SnS₆ (P1̄, no. 2) / HSE06 / theoretical direct gap Eg^dir: 1.76 eV
NaFe₄In₅Mo₆O₃₂ (P1, no. 1) / r²SCAN+U / formation energy per atom: -1.88 eV atom⁻¹
NiGeWO6 (P21/c) / r²SCAN+U / D_calc: 7.29 g/cm3 / energy relative to competing phases: 93 meV atom⁻¹
CuAl₂SbO₆ (P1̄, no. 2) / r²SCAN+rVV10 / D_calc: 5.53 g/cm3 / energy relative to competing phases: 92 meV atom⁻¹ / cohesive energy Ec: 5.42 eV atom⁻¹
Li₂AgSiO₄ (P4₂/m, no. 84) / r²SCAN / D_calc: 4.06 g/cm3 / energy relative to competing phases: 66 meV atom⁻¹ / cohesive energy Ec: 4.78 eV atom⁻¹
CuInXeBr₄ (R3̄m, no. 166) / r²SCAN+rVV10 / volume per atom: 38.1 Å³/atom
YMnNiGe₂ (P4/nmm, no. 129) / r²SCAN / stabilisation energy of spiral magnetic order with respect to the lowest-energy collinear order: 0.0 meV per magnetic atom / spin-spiral rotation angle per unit length: 0 ° per nm / spin-spiral turn angle between the closest neighbors that turn, measured from collinear alignment: 0.00 deg / proportion of the spin-twist energy penalty cancelled by competing interactions: 40 %
Cr₃Mo₃N₅ (Cm, no. 8) / r²SCAN / shear modulus of elasticity: 145 GPa / Young's modulus (Y): 375 GPa
Fe3Si4O12 (P1) / r²SCAN+U+rVV10 (remark: the magnetic order is undecided) / highest magnetic moment on any atom: 3.88 Bohr magnetons / magnetization: 0.21 T / energy advantage of parallel spin alignment over the best alternative arrangement: -40.4 meV per magnetic atom
MnPdBe (P4/mmm, no. 123) / r²SCAN / bulk modulus B0: 136 GPa
SiO2 (I-43m), (110) surface / r²SCAN+rVV10 (remark: may be polar) / surface energy per unit area: 2.26 J/m² [measured: SiO2 (phase not stated): mean surface energy = 0.307 J/m² (silica)]
Mn11Pb2As6 (P-3m1) / r²SCAN / magnetic moment per atom: 0.00 μB/atom
Hf4PtSi5 (P21/m) / r²SCAN / volume per atom: 16.8 Å³/atom
Ag₂ScCl₇ (C2/m, no. 12) / r²SCAN+rVV10 / volume per atom: 24.5 Å³/atom
Pt4CuIn3 (Pbam), no spin / r²SCAN+rVV10 / D_calc: 14.89 g/cm3 / cohesive energy Ec: 4.99 eV atom⁻¹ / total DOS at the Fermi energy: 0.369 per eV per atom
VO (Pbcm, no. 57), (011) slab / r²SCAN (remark: may be polar) / surface energy per unit area: 1.87 J/m²
HfTi₂N₄ (R3̄m, no. 166) / PET-MAD, harmonic, on a structure that the potential relaxed and DFT didn't / minimum optical mode frequency at Γ from a machine-learning force field (MLFF, imaginary modes negative): 92 cm-1 / highest Γ-point phonon frequency without LO-TO splitting (machine-learning potential): 821 cm-1 / lowest cell-doubling zone-boundary phonon frequency (MLIP, imaginary modes shown as negative): 31 cm-1 / most negative phonon frequency (MLIP, 0 if no imaginary modes): 0 cm-1 / phonon ω_max (MLIP): 829 cm-1 / mean phonon frequency ⟨ω⟩ (MLIP): 398 cm-1
KZn₂Po₂ (P2/c, no. 13) / r²SCAN / magnetic moment per atom: 0.00 μB/atom
FeAlSb (P3m1) / r²SCAN+rVV10 / D_calc: 5.23 g/cm3 / energy relative to competing phases: 153 meV atom⁻¹ / cohesive energy Ec: 3.86 eV atom⁻¹ / total DOS at the Fermi energy: 0.29 per eV per atom
Ti3NbGe2 (Pm) / r²SCAN / volume per atom: 16.4 Å³/atom
PtGe3 (C2/m) / r²SCAN / volume per atom: 19.5 Å³/atom
Mg3VO4 (Cmm2) / r²SCAN / theoretical band-gap energy: 1.84 eV
WMoN₄ (Imm2, no. 44) / r²SCAN / volume per atom: 9.5 Å³/atom
MnCoGa₂ (P4/mmm, no. 123) / r²SCAN / shear modulus of elasticity: 69 GPa / Young's modulus (Y): 172 GPa